Calculated properties

- ordered Ge0.4Sn0.6 (#160), +4.5% biaxial strain parallel to (0001), zero out-of-plane strain: LDA energy relative to the unstrained cell 41.57 meV/atom, mean in-plane stress, positive in tension 4.732 GPa